DFT results

reaction 3 Mo(PF3)6(g) + SiH3N(CH3)2(g) → Mo3Si(s) + 18 PF3(g) + CH3NCH2(g) + 2 H2(g) by r2SCAN+rVV10//rev-vdW-DF2 (remark: this method missed its lab check, putting depositions too far uphill) → Gibbs free energy of reaction at 200 °C and 1 bar partial pressure of each gas -1.51 eV
conversion of Mo(C6H6)2(g) + 2 SiHCl3(g) + 2 H2(g) into MoSi2(s) + 2 C6H6(g) + 6 HCl(g) by optB88-vdW//rev-vdW-DF2 (remark: this method missed its lab check, putting depositions too far uphill) → Gibbs free energy of reaction at 200 °C and 1 bar partial pressure of each gas -0.01 eV
reaction 1/2 [RhCl(CO)2]2(g) + 1/2 SiH4(g) → Rh(s) + 1/2 SiCl2(g) + 2 CO(g) + H2(g) by rev-vdW-DF2 (remark: this method missed its lab check, putting depositions too far uphill) → Gibbs free energy of reaction at 200 °C and 1 bar partial pressure of each gas -0.24 eV, Gibbs free energy of reaction at 300 °C and 1 bar partial pressure of each gas -0.58 eV
Mo(PF3)6(g) + 6 (CH3)2NNH2(g) → Mo(s) + 12 HCN(g) + 6 PH3(g) + 18 HF(g) by optB88-vdW//rev-vdW-DF2 (remark: this method missed its lab check, putting depositions too far uphill) → Gibbs free energy of reaction at 300 °C and 1 bar partial pressure of each gas 0.03 eV